With r²SCAN+D3(BJ), we obtain for the (100) surface of Pd4Au3Sn [I4/mmm] (8.4 Å film) (remark: doubtful) a density of states within about 0.2 eV of the Fermi level of 0.353 states/eV per atom.

With HSE06, we obtain for a neutral Al-on-Sn antisite in Ti2AlSn [P4/mmm] (32-atom cell) a density of states within about 0.4 eV of the Fermi level of 0.485 states/eV per atom.

Calculations on KAuCl₄ [P2₁/c] with BLYP yield a computed widest gap near the Fermi level of 3.051 eV and a computed gap between filled and empty levels of 1.207 eV.

Calculations on P on the O site (2-fold site) in orthorhombic copper metasilicate (CuSiO<sub>3</sub>) [Pmma, no. 51] (1 in 18) with HSE06+D3(BJ) (remark: not the ground state) yield a computed gap between filled and empty levels of 1.466 eV, a net spin moment of the cell of 7 μB and a largest spin moment on one atom of 0.833 μB.

With HSEsol, we obtain for Be on the Cd site in chalcopyrite cadmium silicon arsenide (1 in 8) a computed widest gap near the Fermi level of 1.565 eV and a computed gap between filled and empty levels of 1.565 eV. In experiments on undoped CdSiAs2 (I-42d), the band gap is 1.6 eV.

With v2-sregTM, we obtain for a neutral Sc vacancy (3-fold site) in Sc3N2 [P-3m1] (35-atom cell) a density of states within about 0.4 eV of the Fermi level of 0.392 states/eV per atom.

With PBEsol, we obtain for a neutral Ca interstitial in Ca3Au2Ga7 [C2/m] (36-atom cell) a density of states within about 0.4 eV of the Fermi level of 0.342 states/eV per atom.

With HSE06, we obtain for the neutral Ag vacancy (VAg) in orthorhombic TiMo₅IrAg [Pmm2] (32-atom cell, μ_i = μ_i(pure element)) (remark: doubtful: it includes the strain energy of another functional's geometry) a formation energy of 1.56 eV.